Calculated properties

the reaction CH3CH2I* → C2H5* + I* on Rh(111) precovered with 1.9 (Cp) per nm², 1.57 nm² cell
functional: harmonic transition-state theory on r2SCAN+rVV10//rev-vdW-DF2
remark: the same calculation in rev-vdW-DF2 missed its lab check on clean surfaces' barriers; the slab's lower magnetic state isn't used
base-10 logarithm of the forward reaction rate constant in s⁻¹ at 200 °C: 9.6
base-10 logarithm of the forward reaction rate constant in s⁻¹ at 300 °C: 10.2
base-10 logarithm of the forward reaction rate constant in s⁻¹ at 400 °C: 10.6
common logarithm of the rate constant of the back reaction in s⁻¹ per site, at 300 °C and unit coverages: -3.2

the reaction Al(C2H5)2(MeCp)* → Al(C2H5)2* + (MeCp)* on Al-terminated D023-ZrAl3(110)
functional: harmonic transition-state theory on r2SCAN+rVV10//rev-vdW-DF2
remark: the same calculation in rev-vdW-DF2 missed its lab check on barriers; a reactant or product has no intact minimum
base-10 logarithm of the forward reaction rate constant in s⁻¹ at 200 °C: 9.4
base-10 logarithm of the forward reaction rate constant in s⁻¹ at 300 °C: 10.0
base-10 logarithm of the forward reaction rate constant in s⁻¹ at 400 °C: 10.4
log₁₀ of the surface reaction probability per collision from the gas phase at 300 °C: 0.0

CHCHCHCHCCHCH* → CHCHCCHCCHCH* + H* on η2-CuAl(001) (Al/Cu-terminated, axis convention b < c < a)
functional: harmonic transition-state theory on RPBE//rev-vdW-DF2
base-10 logarithm of the forward reaction rate constant in s⁻¹ at 200 °C: 4.2
base-10 logarithm of the forward reaction rate constant in s⁻¹ at 300 °C: 5.8
base-10 logarithm of the forward reaction rate constant in s⁻¹ at 400 °C: 7.0
common logarithm of the rate constant of the back reaction in s⁻¹ per site, at 300 °C and unit coverages: 3.6

the reaction Ru(acac)2(CO)2* → Ru(acac)(CO)2* + acac* on Ru(10-15) precovered with 8.9 H per nm², 1.69 nm² cell, acac: acetylacetonate
functional: harmonic transition-state theory on RPBE//rev-vdW-DF2
remark: the barrier may be too high, as the path starts above the reactants' lowest state; DFT didn't follow the whole path; may be too fast, as any rise to the separated fragments isn't counted; the reactant is unbound in this method, so this means little
base-10 logarithm of the forward reaction rate constant in s⁻¹ at 200 °C: 0.8
base-10 logarithm of the forward reaction rate constant in s⁻¹ at 300 °C: 2.9
base-10 logarithm of the forward reaction rate constant in s⁻¹ at 400 °C: 4.3

surface step Co(CO)(ads) → Co(ads) + CO(ads) on CoSi₂(111) with Si termination
functional: harmonic transition-state theory on optB88-vdW//rev-vdW-DF2
remark: the same calculation in rev-vdW-DF2 missed its lab check on barriers; the barrier may be too low, as DFT didn't follow the whole path
base-10 logarithm of the forward reaction rate constant in s⁻¹ at 200 °C: -4.2
base-10 logarithm of the forward reaction rate constant in s⁻¹ at 300 °C: -1.3
base-10 logarithm of the forward reaction rate constant in s⁻¹ at 400 °C: 0.7
common logarithm of the rate constant of the back reaction in s⁻¹ per site, at 300 °C and unit coverages: 3.8

HCOOH* → HCO* + OH* on CH₂CHCH₂/Ir(111) (CH₂CHCH₂ precoverage = 2.9 nm⁻²), supercell area of 1.03 nm²
functional: harmonic transition-state theory on rev-vdW-DF2
remark: this method missed its lab check on clean surfaces' barriers
base-10 logarithm of the forward reaction rate constant in s⁻¹ at 200 °C: 8.2
base-10 logarithm of the forward reaction rate constant in s⁻¹ at 300 °C: 8.8
base-10 logarithm of the forward reaction rate constant in s⁻¹ at 400 °C: 9.2
common logarithm of the rate constant of the back reaction in s⁻¹ per site, at 300 °C and unit coverages: 9.0

reaction AlH(iPr-amd)* → Al(iPr-amd)* + H* on Al-terminated NiAl(100), iPr-amd: N,N'-diisopropylacetamidinate
functional: harmonic transition-state theory on optB88-vdW//rev-vdW-DF2
remark: the same calculation in rev-vdW-DF2 missed its lab check on barriers
base-10 logarithm of the forward reaction rate constant in s⁻¹ at 200 °C: 0.1
base-10 logarithm of the forward reaction rate constant in s⁻¹ at 300 °C: 2.5
base-10 logarithm of the forward reaction rate constant in s⁻¹ at 400 °C: 4.3
common logarithm of the rate constant of the back reaction in s⁻¹ per site, at 300 °C and unit coverages: 2.9

elementary step SiH₄* → SiH₃* + H* on the Ni/Si-terminated NiSi(111) surface precovered by 1.9 Me-amd nm⁻², 1.54 nm² cell, Me-amd: N,N'-dimethylacetamidinate
functional: harmonic transition-state theory on RPBE//rev-vdW-DF2
remark: an adsorbed state may be short-lived; the search may have missed a lower arrangement of the layer
base-10 logarithm of the forward reaction rate constant in s⁻¹ at 200 °C: 5.0
base-10 logarithm of the forward reaction rate constant in s⁻¹ at 300 °C: 5.9
base-10 logarithm of the forward reaction rate constant in s⁻¹ at 400 °C: 6.6

elementary step CH₂CCN* → CH₂CC* + N* on the Al/Cu-terminated θ-CuAl₂(101) surface
functional: harmonic transition-state theory on optB88-vdW//rev-vdW-DF2
remark: the same calculation in rev-vdW-DF2 missed its lab check on barriers
base-10 logarithm of the forward reaction rate constant in s⁻¹ at 200 °C: 5.8
base-10 logarithm of the forward reaction rate constant in s⁻¹ at 300 °C: 7.0
base-10 logarithm of the forward reaction rate constant in s⁻¹ at 400 °C: 7.8

reaction Ru(Me-amd)2(CO)* → Ru(Me-amd)(CO)* + Me-amd* on Al/Ru-terminated RuAl(110), Me-amd: N,N'-dimethylacetamidinate
functional: harmonic transition-state theory on r2SCAN+rVV10//rev-vdW-DF2
remark: the same calculation in rev-vdW-DF2 missed its lab check on barriers; the slab's lower magnetic state isn't used
base-10 logarithm of the forward reaction rate constant in s⁻¹ at 200 °C: 6.8
base-10 logarithm of the forward reaction rate constant in s⁻¹ at 300 °C: 8.2
base-10 logarithm of the forward reaction rate constant in s⁻¹ at 400 °C: 9.1
common logarithm of the rate constant of the back reaction in s⁻¹ per site, at 300 °C and unit coverages: 5.1

CH₃(ads) → CH₂(ads) + H(ads) on Al-terminated Ni₂Al₃(101̄1)
functional: harmonic transition-state theory on optB88-vdW//rev-vdW-DF2
remark: the same calculation in rev-vdW-DF2 missed its lab check on barriers
base-10 logarithm of the forward reaction rate constant in s⁻¹ at 200 °C: -2.2
base-10 logarithm of the forward reaction rate constant in s⁻¹ at 300 °C: 0.3
base-10 logarithm of the forward reaction rate constant in s⁻¹ at 400 °C: 2.1
common logarithm of the rate constant of the back reaction in s⁻¹ per site, at 300 °C and unit coverages: -0.4

the reaction CH4* → CH3* + H* on Si-terminated NbSi2(10-12) precovered with 3.9 Cl per nm², 1.53 nm² cell
functional: harmonic transition-state theory on RPBE//rev-vdW-DF2
base-10 logarithm of the forward reaction rate constant in s⁻¹ at 200 °C: -5.9
base-10 logarithm of the forward reaction rate constant in s⁻¹ at 300 °C: -3.2
base-10 logarithm of the forward reaction rate constant in s⁻¹ at 400 °C: -1.2
common logarithm of the rate constant of the back reaction in s⁻¹ per site, at 300 °C and unit coverages: -1.4
log10 of the reactive uptake coefficient at 300 °C, excluding site blocking by the layer: -16.5

reaction Ti(CH3)Cl3* → TiCl3* + CH3* on Si-terminated C54-TiSi2(111) precovered with 8.8 CH3 per nm², supercell area of 1.36 nm²
functional: harmonic transition-state theory on RPBE//rev-vdW-DF2
remark: the surface itself rearranges; an adsorbed state may be short-lived; it may split as it lands; the layer rearranges into a higher form than its reference, and a lower one may exist; may include a further rebuilding of the surface; only an estimate, as no saddle converged; may be too fast, as any rise to the separated fragments isn't counted; the reactant is unbound in this method, so this means little
base-10 logarithm of the forward reaction rate constant in s⁻¹ at 200 °C: -26.0
base-10 logarithm of the forward reaction rate constant in s⁻¹ at 300 °C: -19.5
base-10 logarithm of the forward reaction rate constant in s⁻¹ at 400 °C: -15.0

MoO₂Br₂* → MoO₂Br* + Br* on Mo(321) already carrying 7.2 × 10¹⁴ CH₃/cm², supercell area of 1.11 nm²
functional: harmonic transition-state theory on rev-vdW-DF2
remark: this method missed its lab check on clean surfaces' barriers; the layer rearranges into a higher form than its reference, and a lower one may exist; the search may have missed a lower arrangement of the layer; may be too fast, as any rise to the separated fragments isn't counted; further bonds break past the saddle
base-10 logarithm of the forward reaction rate constant in s⁻¹ at 200 °C: 5.4
base-10 logarithm of the forward reaction rate constant in s⁻¹ at 300 °C: 6.8
base-10 logarithm of the forward reaction rate constant in s⁻¹ at 400 °C: 7.7
log10 of the reactive uptake coefficient at 300 °C, excluding site blocking by the layer: 0.0

reaction AlH3(N(CH3)3)* → AlH2(N(CH3)3)* + H* on Al/Rh-terminated RhAl(110) precovered with 15.8 Al per nm², supercell area of 1.01 nm²
functional: harmonic transition-state theory on r2SCAN+rVV10//rev-vdW-DF2
remark: the same calculation in rev-vdW-DF2 missed its lab check on clean surfaces' barriers; the surface itself rearranges; an adsorbed state may be short-lived; the barrier may be too high, as the path starts above the reactants' lowest state; may be too fast, as any rise to the separated fragments isn't counted
base-10 logarithm of the forward reaction rate constant in s⁻¹ at 200 °C: 7.1
base-10 logarithm of the forward reaction rate constant in s⁻¹ at 300 °C: 8.1
base-10 logarithm of the forward reaction rate constant in s⁻¹ at 400 °C: 8.8

CH₂C(CH₂)NH(ads) → CH₂C(CH₂)N(ads) + H(ads) on HfN(100) with mixed Hf/N termination
functional: harmonic transition-state theory on rev-vdW-DF2
remark: this method missed its lab check on barriers
base-10 logarithm of the forward reaction rate constant in s⁻¹ at 200 °C: -1.4
base-10 logarithm of the forward reaction rate constant in s⁻¹ at 300 °C: 1.1
base-10 logarithm of the forward reaction rate constant in s⁻¹ at 400 °C: 2.9
common logarithm of the rate constant of the back reaction in s⁻¹ per site, at 300 °C and unit coverages: 1.6

the reaction SiH3CH3* → SiH2CH3* + H* on Si-terminated PtSi(011) (axes b < a < c) precovered with 6.3 Cl per nm², 1.58 nm² cell
functional: harmonic transition-state theory on rev-vdW-DF2
remark: this method missed its lab check on clean surfaces' barriers; the surface itself rearranges
base-10 logarithm of the forward reaction rate constant in s⁻¹ at 200 °C: 5.1
base-10 logarithm of the forward reaction rate constant in s⁻¹ at 300 °C: 6.0
base-10 logarithm of the forward reaction rate constant in s⁻¹ at 400 °C: 6.7
common logarithm of the rate constant of the back reaction in s⁻¹ per site, at 300 °C and unit coverages: 7.9
log10 of the reactive uptake coefficient at 300 °C, excluding site blocking by the layer: -7.4

reaction OH* → H* + O* on Si-terminated IrSi(011) (axes b < a < c) precovered with 15.3 Si per nm², supercell area of 1.57 nm²
functional: harmonic transition-state theory on r2SCAN+rVV10//rev-vdW-DF2
remark: the same calculation in rev-vdW-DF2 missed its lab check on clean surfaces' barriers; the barrier may be too high, as the path starts above the reactants' lowest state; the surface itself rearranges; the layer is metastable
base-10 logarithm of the forward reaction rate constant in s⁻¹ at 200 °C: 4.5
base-10 logarithm of the forward reaction rate constant in s⁻¹ at 300 °C: 5.8
base-10 logarithm of the forward reaction rate constant in s⁻¹ at 400 °C: 6.8

the reaction Cu(hfac)2* + H* → Cu(hfac)* + Hhfac* on Cu(111), Hhfac: hexafluoroacetylacetone (enol), hfac: hexafluoroacetylacetonate
functional: harmonic transition-state theory on optB88-vdW//rev-vdW-DF2
remark: the same calculation in rev-vdW-DF2 missed its lab check on barriers; a lower path, on which other bonds change too, may exist; a lower minimum lies just before the saddle; only an estimate, as no saddle converged
200 °C forward rate constant per site at unit coverages, log10(k/s⁻¹): 2.0
300 °C forward rate constant per site at unit coverages, log10(k/s⁻¹): 4.0
400 °C forward rate constant per site at unit coverages, log10(k/s⁻¹): 5.4

MoF₆* + SiH₃* -> MoF₅* + SiH₃F* on Si-terminated Mo₅Si₃ (110)
functional: harmonic transition-state theory on RPBE//rev-vdW-DF2
remark: a lower path, on which other bonds change too, may exist; further bonds break past the saddle
200 °C forward rate constant per site at unit coverages, log10(k/s⁻¹): -1.7
300 °C forward rate constant per site at unit coverages, log10(k/s⁻¹): 0.9
400 °C forward rate constant per site at unit coverages, log10(k/s⁻¹): 2.8
common logarithm of the rate constant of the back reaction in s⁻¹ per site, at 300 °C and unit coverages: -3.8

dissociation of adsorbed Ta(CH₃O)(NH₂) to adsorbed Ta(NH₂) and CH₃O on N-terminated ε-TaN(101̄1)
functional: harmonic transition-state theory on r2SCAN+rVV10//rev-vdW-DF2
remark: the same calculation in rev-vdW-DF2 missed its lab check on barriers
base-10 logarithm of the forward reaction rate constant in s⁻¹ at 200 °C: 0.6
base-10 logarithm of the forward reaction rate constant in s⁻¹ at 300 °C: 2.6
base-10 logarithm of the forward reaction rate constant in s⁻¹ at 400 °C: 4.0
common logarithm of the rate constant of the back reaction in s⁻¹ per site, at 300 °C and unit coverages: 5.3

the reaction CH3Br* → CH3* + Br* on Si-terminated HfSi(210) (axes b < c < a)
functional: harmonic transition-state theory on r2SCAN+rVV10//rev-vdW-DF2
remark: the same calculation in rev-vdW-DF2 missed its lab check on barriers
base-10 logarithm of the forward reaction rate constant in s⁻¹ at 200 °C: 5.4
base-10 logarithm of the forward reaction rate constant in s⁻¹ at 300 °C: 6.7
base-10 logarithm of the forward reaction rate constant in s⁻¹ at 400 °C: 7.6
common logarithm of the rate constant of the back reaction in s⁻¹ per site, at 300 °C and unit coverages: -4.5
log₁₀ of the surface reaction probability per collision from the gas phase at 300 °C: -0.9

SiH(CH₃)₃* → Si(CH₃)₃* + H* on Ni(111)
functional: harmonic transition-state theory on RPBE//rev-vdW-DF2
remark: the path may rise further; it probably has a faster way to split; only an estimate, as no saddle converged; the reactant is unbound in this method, so this means little
base-10 logarithm of the forward reaction rate constant in s⁻¹ at 200 °C: 7.2
base-10 logarithm of the forward reaction rate constant in s⁻¹ at 300 °C: 8.0
base-10 logarithm of the forward reaction rate constant in s⁻¹ at 400 °C: 8.6

the reaction CO2* → CO* + O* on Si-terminated tetragonal MoSi2(112) precovered with 12.1 O per nm², 1.24 nm² cell
functional: harmonic transition-state theory on r2SCAN+rVV10//rev-vdW-DF2
remark: the same calculation in rev-vdW-DF2 missed its lab check on clean surfaces' barriers; the surface itself rearranges; the layer rearranges into a higher form than its reference, and a lower one may exist; the layer has a lower arrangement that the search missed; the barrier may be too high, as the path starts above the reactants' lowest state; may include a further rebuilding of the surface
base-10 logarithm of the forward reaction rate constant in s⁻¹ at 200 °C: -0.1
base-10 logarithm of the forward reaction rate constant in s⁻¹ at 300 °C: 2.7
base-10 logarithm of the forward reaction rate constant in s⁻¹ at 400 °C: 4.7